First-principles data

[RPBE on rescaled r²SCAN geometries] an extra O atom in amorphous ZrB2, in one cell, at the most stable site, with nearby atoms Zr 2.15, Zr 2.16, Zr 2.16, Zr 2.30, Zr 2.49 Å away, without zero-point energy (remark: not checked against measurements; a most stable site has a host atom moved to another place, and a lower one may have been missed; a learned potential made the glass): absorption energy per atom at the most stable site relative to triplet-state O2 gas = -3.30 eV
[PW6B95-D3(BJ)//ωB97X-D3(BJ)] gas-phase protolysis Pt(CH3)2(cod) + H2O2 → Pt(CH3)(OOH)(cod) + CH4, cod: 1,5-cyclooctadiene (remark: the same calculation in ωB97M-V missed its lab check on transition metals' reaction enthalpies): enthalpy of reaction at 298 K = -56.4 kJ/mol
[r²SCAN] m-ZrO2, Hf_Zr–V_O center, +2 charge state, on the oxygen site with 3 zirconium neighbors between 2.05 and 2.16 Å: q_Bader(O) for one atom 1.8 Å from the defect center = -1.38 e, q_Bader(O) for one atom 2.0 Å from the defect center = -1.32 e, q_Bader(O) for one atom 2.1 Å from the defect center = -1.31 e, q_Bader(O) for one atom 2.5 Å from the defect center = -1.36 e, q_Bader(O) for one atom 2.7 Å from the defect center = -1.35 e, q_Bader(Zr) for one atom 2.9 Å from the defect center = 2.63 e
[HISS] Si dangling bond (backed by three O) with added F near the interface of nitrided SiO2 on Si(110), z = 6.1 Å into amorphous SiO2, with z = 0 at interface 1 (remark: one site in one model; shallow levels aren't counted; a lower structure may be missing): defect charge stable across the Si bandgap = 0.00 e